Computed values

Formula & System & Theory & Remark & D$_H$/D$_D$ at 100 °C & D$_H$/D$_D$ at 200 °C & D$_H$/D$_D$ at 300 °C & D$_H$/D$_D$ at 400 °C \\
\hline
interstitial H in amorphous InGaZnO4 (cooled at 270 K/ps) & 168-atom sample no. 3 & r2SCAN + transition-state theory & a learned potential made the glass; not checked against measurements & 1.6 & 1.5 & 1.4 & 1.4 \\